DFT-r2SCAN predicts that Ge2SnSiO8 (Pmmm) has an electron effective mass of 0.28 electron masses. DFT-PBEsol predicts that monoclinic BiLa6SbO6 (Cm, #8) has an electron effective mass of 0.83 electron masses. DFT-PBEsol predicts that Pb3ZrTi2O9 (Pm) (+2.4% uniaxial strain along [001], other dimensions held) (remark: doubtful) has an electron effective mass of 1.63 electron masses. DFT-r2SCAN gives rhombohedral Ta2Sr3O8 (R-3m, #166) (ε_[1-100] = -2%, uniaxial) (remark: doubtful: the cells may differ in a second way, such as a distortion that only some of them made, so their differences needn't come from the stated change) an electron effective mass of 0.44 electron masses. DFT-PBEsol gives wolframite-type MgMoO4 (P2/c) an electron effective mass of 1.80 electron masses. rVV10 gives monoclinic C26H16O2 (P2_1/c, #14) (remark: doubtful: the cell isn't fully relaxed) an electron effective mass of 1.31 electron masses. vdW-DF-C09 gives monoclinic PtTiS4 (P2/m, #10) (remark: doubtful) an electron effective mass of 0.46 electron masses. rVV10 gives trigonal Sb4TeSe3Br4 (P3m1, #156) an electron effective mass of 0.36 electron masses. BEEF-vdW gives triclinic Au2BeSiTeSe3 (P1, #1) an electron effective mass of 0.15 electron masses. TASK predicts that hexagonal La2O3 (P-3m1) (remark: doubtful) has an electron effective mass of 1.52 electron masses. DFT-r2SCAN gives orthorhombic HfAu2Cs2Se4 (C222, #21) (lattice parameters set to Cs2Ag2HfSe4 values) an electron effective mass of 0.27 electron masses. TASK predicts that trigonal Sn3Hf2S4Se6 (P3m1, #156) (biaxially strained by -1.5% in the (0001) plane) has an electron effective mass of 0.51 electron masses. DFT-r2SCAN gives cubic IrNbPb2O6 (Fm-3m, #225) an electron effective mass of 0.29 electron masses. DFT-r2SCAN gives alpha-Zn3P2 (P42/nmc) (+2.4% uniaxial strain along [001], other dimensions held) an electron effective mass of 0.19 electron masses. TM gives tetragonal Ga6InP7 (I-4m2, #119) an electron effective mass of 0.33 electron masses. DFT-r2SCAN gives rhombohedral SrAsH (R3m, #160) (+1.5% (0001) biaxial strain, out-of-plane dimension fixed) an electron effective mass of 0.39 electron masses.